First-principles data

Experiment gives NiO (Fm-3m) an electronic permittivity of 5.43. Within r2SCAN+U with independent particles and HSE06's gap, cubic NiO (space group Fm3̄m) (gap: HSE06, wavelength: 207, thickness: 500) is found to have an α at λ = 207 nm of 145.42 per μm, a theoretical maximum solar cell efficiency for a film 500 nm thick of 0.0 %, an ε_∞ (IPA) of 4.78 and an Abbe number (ν_d) of 25.0.